Calculated properties

| Crystal | Case | Theory | Remark | Lowest of the three Ar vibrational frequencies with host atoms fixed [cm-1] | Intermediate of the three vibrational eigenfrequencies of the Ar atom in a static host [cm-1] | Highest of the three local vibrational mode (LVM) frequencies of Ar in the frozen host [cm-1] |
|---|---|---|---|---|---|---|
| an extra Ar atom in amorphous Ti35Al15N50 | in one cell, at the highest saddle of the easiest endless path, with nearby atoms Ti 2.20, Al 2.32, Ti 2.33, N 2.41 Å away | r2SCAN meta-GGA | a learned potential made the glass; no mode is imaginary here, as the unstable one also moves the host | 131 | 301 | 425 |